Computed values

Q: What does r2SCAN+rVV10 give for BaSr3S4 in P4/mmm (at 300 K)?
A: The lattice thermal conductivity (a) is 7.5 W/(m K), the lattice thermal conductivity (b) is 7.5 W/(m K) and the lattice thermal conductivity (c) is 5.1 W/(m K).

Task: estimate the DFT (r2SCAN) result for F6PtZn in No. 148.
Answer: rms displacement at 298 K (Zn, c) 0.091 Å, rms displacement at 298 K (Zn, perpendicular to c) 0.097 Å, rms displacement at 298 K (Pt, c) 0.078 Å, rms displacement at 298 K (Pt, perpendicular to c) 0.083 Å, rms displacement at 298 K (F, c) 0.119 Å and rms displacement at 298 K (F, perpendicular to c) 0.113 Å

Task: estimate the HSE06 + SOC result for Br2ORb4 in No. 139.
Answer: undoped Seebeck coefficient (900 K) -477 μV/K

Task: estimate the r2SCAN + SOC result for n-type carriers in ordered Mg0.5Hg0.5Te in No. 31.
Answer: highest power factor over relaxation time (with a coefficient of at least 100 microvolt per K, 900 K) 6.2 ×10¹⁰ W/(m K² s)

Task: estimate the DFT (r2SCAN) result for vuagnatite (AlCaHO5Si) (remark: without LO-TO splitting).
Answer: top optical phonon 2720 cm-1

Q: What does r2SCAN and r2SCAN+rVV10 give for O6Sn5 in No. 14?
A: The static permittivity is 12.

Q: What does r2SCAN + SOC give for n-type carriers in AgAuSe3Te in No. 11 (remark: The undoped crystal's own electrons and holes change the coefficient by 10 μV/K or more up to 10¹⁹ per cm³ at 300 K, up to 10²⁰ at 600 K and up to 10²⁰ at 900 K, and the second set's often at heavier doping and lower temperature too. Those values, of which some even have their sign reversed, hang on the overlap, and on giving electrons and holes the same relaxation time. r2SCAN can close a real gap. HSE06 gives these bands a gap of 0.28 eV)?
A: The Seebeck coefficient at 300 K (doping 1e+18 per cm³) is 11 μV/K, the Seebeck coefficient at 300 K (doping 1e+19 per cm³) is -34 μV/K, the Seebeck coefficient at 300 K (doping 1e+20 per cm³) is -72 μV/K and the Seebeck coefficient at 300 K (doping 1e+21 per cm³) is -40 μV/K.

Q: What does r2SCAN + SOC give for free holes in ordered GaAs0.875P0.125 in No. 216?
A: The Seebeck coefficient at 600 K (doping 1e+18 per cm³) is 553 μV/K, the Seebeck coefficient at 600 K (doping 1e+19 per cm³) is 357 μV/K, the Seebeck coefficient at 600 K (doping 1e+20 per cm³) is 184 μV/K and the Seebeck coefficient at 600 K (doping 1e+21 per cm³) is 76 μV/K.

Task: estimate the r2SCAN+rVV10 result for CdSeTeZn in No. 24.
Answer: mean on site force constant (Cd) 84 N/m, mean on site force constant (Zn) 90 N/m, mean on site force constant (Te) 126 N/m and mean on site force constant (Se) 117 N/m

Q: What does DFT (r2SCAN) give for O6RhSr2Zr in No. 12?
A: The volume is 13 Å³/atom.

Task: estimate the DFT (r2SCAN) result for F6RhRu in No. 148 (calculated at 600 K).
Answer: cubic forces at classical thermal displacements percent of harmonic 24, four phonon percent of heat carrying phonons scattering 17 and tunnelling percent of conductivity 6

Task: estimate the DFT (r2SCAN) result for Cu2Al3 in P-3m1.
Answer: superconducting temperature at other mu star (0.10) 0.00 K and superconducting temperature at other mu star (0.16) 0.00 K

Task: estimate the r2SCAN+U and HSE06 result for B4Ho2NiO10 in No. 14.
Answer: electronic permittivity 3.42, ionic permittivity 5.97, refractive index 1.85, birefringence 0.043, reflectance below the gap 0.089 and electronic polarisability 16.1 Å³ per formula unit

Q: What does r2SCAN+rVV10 and r2SCAN give for ordered Sn0.5Ge0.5S in No. 31?
A: The largest longitudinal e is 0.75 C/m², the largest longitudinal d is 21.4 pC/N, the largest shear d is 22.9 pC/N, the size of hydrostatic d is 10.6 pC/N, the largest longitudinal g is 108 mV m/N and the largest thickness coupling k2 is 4.6 %.

Q: What does r2SCAN+rVV10 give for Ba4TeSeI2 in P2/m?
A: The rms displacement at 298 K (Ba, a) is 0.123 Å, the rms displacement at 298 K (Ba, b) is 0.120 Å, the rms displacement at 298 K (Ba, c) is 0.124 Å, the rms displacement at 298 K (Te, a) is 0.112 Å, the rms displacement at 298 K (Te, b) is 0.110 Å and the rms displacement at 298 K (Te, c) is 0.126 Å.

Q: What does DFT (r2SCAN) give for the silicon 2p core state in Co2HfSi2 in No. 139 (reference: silicon, in space group 227)?
A: The binding energy from the Fermi level is 98.54 eV, the binding energy shift is -0.25 eV, the initial state part of the shift is -0.09 eV and the screening part of the shift is -0.16 eV.

Q: What does r2SCAN + SOC give for n-type carriers in ordered CdTe0.5Se0.5 in No. 160 (remark: The undoped crystal's own electrons and holes change the coefficient by 10 μV/K or more up to 10¹⁸ per cm³ at 900 K, and the second set's often at heavier doping and lower temperature too. Those values hang on the gap, and on giving electrons and holes the same relaxation time. r2SCAN usually makes a gap too narrow. HSE06 gives these bands a gap of 0.77 eV)?
A: The Seebeck coefficient at 900 K (doping 1e+18 per cm³) is -225 μV/K, the Seebeck coefficient at 900 K (doping 1e+19 per cm³) is -170 μV/K and the Seebeck coefficient at 900 K (doping 1e+20 per cm³) is -65 μV/K.

Task: estimate the r2SCAN + SOC result for n-type carriers in CdNaSb in No. 62 (remark: The undoped crystal's own electrons and holes change the coefficient by 10 μV/K or more up to 10¹⁹ per cm³ at 600 K and up to 10¹⁹ at 900 K, and the second set's often at heavier doping and lower temperature too. Those values hang on the gap, and on giving electrons and holes the same relaxation time. r2SCAN usually makes a gap too narrow. HSE06 gives these bands a gap of 0.43 eV).
Answer: Seebeck coefficient at 900 K (doping 1e+18 per cm³) -160 μV/K, Seebeck coefficient at 900 K (doping 1e+19 per cm³) -214 μV/K, Seebeck coefficient at 900 K (doping 1e+20 per cm³) -168 μV/K and Seebeck coefficient at 900 K (doping 1e+21 per cm³) -89 μV/K

Task: estimate the r2SCAN + SOC result for ordered InAs0.75P0.25 in No. 215 (remark: The undoped crystal's own electrons and holes change the coefficient by 10 μV/K or more up to 10¹⁸ per cm³ at 600 K and up to 10¹⁹ at 900 K, and the second set's often at heavier doping and lower temperature too. Those values, of which some even have their sign reversed, hang on the gap, and on giving electrons and holes the same relaxation time. r2SCAN usually makes a gap too narrow. HSE06 gives these bands a gap of 0.57 eV).
Answer: undoped conductivity over relaxation time (300 K) 0.0048 ×10¹⁸ per Ω m s, undoped conductivity over relaxation time (600 K) 0.18 ×10¹⁸ per Ω m s and undoped conductivity over relaxation time (900 K) 0.71 ×10¹⁸ per Ω m s

Q: What does r2SCAN + SOC give for YAgCr2O8 in I-4 (remark: The undoped crystal's own electrons and holes change the coefficient by 10 μV/K or more up to 10¹⁸ per cm³ at 900 K, and the second set's often at heavier doping and lower temperature too. Those values hang on the gap, and on giving electrons and holes the same relaxation time. r2SCAN usually makes a gap too narrow. HSE06 gives these bands a gap of 2.37 eV; The holes are so heavy that they may hop rather than move in bands, which the calculation assumes)?
A: The undoped Seebeck coefficient (900 K) is -609 μV/K.

Q: What does r2SCAN + SOC give for n-type carriers in lutetium calcium oxyborate (Ca4LuO(BO3)3) in No. 8?
A: The Seebeck coefficient at 900 K (doping 1e+18 per cm³) is -587 μV/K, the Seebeck coefficient at 900 K (doping 1e+19 per cm³) is -390 μV/K, the Seebeck coefficient at 900 K (doping 1e+20 per cm³) is -203 μV/K and the Seebeck coefficient at 900 K (doping 1e+21 per cm³) is -65 μV/K.

Task: estimate the hybrid DFT (HSE06) result for the S 2p3/2 core level of Chevrel-phase YMo6S8 in R-3.
Answer: binding energy from the Fermi level 161.10 eV

Q: What does r2SCAN+rVV10 and r2SCAN give for BiSbTe3 in No. 10?
A: The electron Frohlich coupling is 0.258, the electron polaron binding is 3.8 meV, the electron polaron mass is 0.13 m_e, the hole Frohlich coupling is 0.264, the hole polaron binding is 3.9 meV and the hole polaron mass is 0.14 m_e.

Task: estimate the HSE06 + SOC result for free holes in hafnium diselenide (HfSe2) in No. 166.
Answer: Seebeck coefficient at 900 K (doping 1e+18 per cm³) 344 μV/K, Seebeck coefficient at 900 K (doping 1e+19 per cm³) 384 μV/K, Seebeck coefficient at 900 K (doping 1e+20 per cm³) 208 μV/K and Seebeck coefficient at 900 K (doping 1e+21 per cm³) 81 μV/K